Calculations on the tetragonal HfAu (110) surface [P4/mmm, tetragonal] with r²SCAN yield a workfunction of 4.0 eV.
With HSE06 with spin-orbit coupling, on the junction's k-mesh, we obtain for CdBeTe2 [Pna21] a calculated band gap of the junction material with spin-orbit coupling of 2.41 eV.